Calculated properties

crystal; symmetry; functional; cell volume per atom [Å3/atom]
Li2AgVO4; P-6m2; PET-MAD-S 1.6 (machine-learned potential); 12.2